First-principles data

According to ωB97M-V//ωB97X-D3(BJ), the gas-phase dissociative ionization e⁻ + Ga(OiPr)2 → Ga(OiPr) + OiPr⁺ (rearranged) + 2 e⁻ (remark: not checked against measurements) has a 0 K thermochemical threshold energy of 7.07 eV. According to B2GP-PLYP-D3(BJ)//ωB97X-D3(BJ), electron ionization of gaseous SnF3(NH2) with neutral loss of SnF3 to leave NH2⁺ and 2 free electrons (remark: not checked against measurements) has a 0 K thermochemical threshold energy of 14.17 eV.